ZrSnGe (zirconium tin germanide) (Cmcm) by r²SCAN -> density 6.94 g/cm³, energy above competing phases 93 meV/atom, cohesive energy 4.77 eV/atom, states at Fermi level 0.41 per eV per atom
HfO(C2O4) (C2/c) by r2SCAN+rVV10 -> density 3.42 g/cm³, energy above competing phases 164 meV/atom, cohesive energy 6.61 eV/atom
NiScRhO5 (P21/c) by r2SCAN+U -> density 5.41 g/cm³, states at Fermi level 0.293 per eV per atom
Y2CrZrO6 (yttrium chromium zirconium oxide) (P21/c) by r²SCAN -> density 5.60 g/cm³, energy above competing phases 165 meV/atom, cohesive energy 6.79 eV/atom
LaCrNbO7 (lanthanum chromium niobium oxide) (P-1), no spin by r2SCAN+rVV10 -> density 4.66 g/cm³, cohesive energy 6.27 eV/atom
Hf3BN5 (R-3c) by r²SCAN -> density 9.17 g/cm³, energy above competing phases 214 meV/atom, cohesive energy 7.02 eV/atom
Cu2TiO4 (C2/c) by r²SCAN -> density 5.11 g/cm³, energy above competing phases 51 meV/atom, cohesive energy 5.22 eV/atom
Zr2GeO6 (P-1) by r²SCAN -> density 5.96 g/cm³, energy above competing phases 29 meV/atom, cohesive energy 6.67 eV/atom
NiAs-type CuSn by r²SCAN -> density 8.14 g/cm³, cohesive energy 3.57 eV/atom, states at Fermi level 0.311 per eV per atom
NbMnP (niobium manganese phosphide) (Pnma) by GGA-PBEsol -> density 7.76 g/cm³, states at Fermi level 0.72 per eV per atom
VMoC (Pca21) by r²SCAN -> density 7.59 g/cm³, energy above competing phases 38 meV/atom, cohesive energy 6.36 eV/atom, states at Fermi level 0.52 per eV per atom
CoAlB4 (cobalt aluminum boride) (Cmmm) by r²SCAN -> density 4.39 g/cm³, energy above competing phases 217 meV/atom, cohesive energy 5.48 eV/atom, states at Fermi level 0.26 per eV per atom
CoInF7 (Cm) by r2SCAN+U+rVV10 -> density 4.26 g/cm³, energy above competing phases 18 meV/atom
LuCo2Zn4 intermetallic (I4/mmm) by r²SCAN -> density 9.22 g/cm³, energy above competing phases 30 meV/atom, cohesive energy 3.01 eV/atom, states at Fermi level 0.35 per eV per atom
lanthanum monofluoride (P-3m1) by r²SCAN -> density 5.58 g/cm³, energy above competing phases 48 meV/atom, cohesive energy 5.36 eV/atom, states at Fermi level 0.33 per eV per atom
Li2Ba2Se3 (lithium barium selenide) (Pnma), no spin by r²SCAN -> density 4.65 g/cm³, cohesive energy 4.03 eV/atom
lithium nickel oxide (I41/amd) by r2SCAN+U -> density 4.86 g/cm³; vs expt.: LiNiO2 (R-3m): density = 4.8 g/cm³
Cu3Zn2O5 (copper zinc oxide) (P2/m) by r²SCAN -> density 6.05 g/cm³, energy above competing phases 65 meV/atom, cohesive energy 3.94 eV/atom
NiPd2O3 (nickel palladium oxide) (Pmm2) by r2SCAN+U -> density 7.66 g/cm³, energy above competing phases 93 meV/atom, states at Fermi level 0.27 per eV per atom
KMn4As3 (potassium manganese arsenide) (P4/mmm) by r²SCAN -> density 4.55 g/cm³, energy above competing phases -38 meV/atom, cohesive energy 3.36 eV/atom
Zn6FeGaO9 (zinc iron gallium oxide) (P63/mmc) by r2SCAN+U -> density 5.67 g/cm³, energy above competing phases 50 meV/atom
MnZn2As2 (manganese zinc arsenide) (P42/nmc) by r²SCAN -> density 5.52 g/cm³, energy above competing phases 19 meV/atom, cohesive energy 2.65 eV/atom
karelianite (vanadium(III) oxide) by r²SCAN -> density 5.02 g/cm³, energy above competing phases -38 meV/atom, cohesive energy 6.23 eV/atom, states at Fermi level 0.44 per eV per atom; vs expt.: density = 4.87 g/cm³ (293 K), cohesive energy = 6.21 eV per atom (heats of formation)
CdMnGeO4 (Pnma) by r2SCAN+U+rVV10 -> density 5.58 g/cm³, energy above competing phases 1 meV/atom